At the DD-RSH-CAM level, Li on Si's site in Si2CN4 (space group Aea2) shows a nearest-neighbour Li–N distance, charge state -2 of 1.91 Å, a displacement of Li from the lattice site in charge state -2 of 0.10 Å, a nearest-neighbour Li–N distance, charge state -3 of 1.96 Å and a displacement of Li from the lattice site in charge state -3 of 0.18 Å.